First-principles data

PET-OMat-S (machine-learned potential) predicts that Ag2 In2 Mg1 Sr1 [No. 164] has a bulk modulus of 41 GPa.

GGA-PBEsol predicts that lanthanum yttrium oxide [No. 13] has a volume of 14.6 Å³ per atom.

r²SCAN gives Th3P4-type La3Te4 (+1% uniaxial deformation along [110]) a calculated band gap of 0.00 eV.

r²SCAN gives Ag3 Nb1 Se2 Te2 [No. 42] (with the lattice vectors of K3NbSe2Te2) a calculated band gap of 1.44 eV.

In the lab, unstrained SrTa2O6 (orthorhombic, Pnma) shows a band gap of 4.4 eV. HSE gives strontium metatantalate [No. 123] (under biaxial strain of +2% in the (001) plane, other dimensions fixed) a calculated smallest direct gap of 4.117 eV, a median energy of the optical transitions of 9.094 eV, an energy relative to the unstrained cell of 16.66 meV/atom and a mean in-plane stress, positive in tension of 9.678 GPa.

TM predicts that Na2SeCl2Br4 [I4/m] has a mean electron effective mass of 0.78 electron masses.

Experiment gives La2Ti2O7 (P21) a band gap of 3.8 eV (monoclinic perovskite). DD-RSH-CAM+SOC gives La2Ti2O7 [P21] a calculated smallest direct gap of 5.686 eV.

GGA-PBEsol predicts that Fe1 O3 Tl1 [No. 148] ([1-100], [11-20] shear strain component = +2.25%) (remark: doubtful: two programs disagree under PBEsol) has an extinction coefficient at 193 nm of 1.541.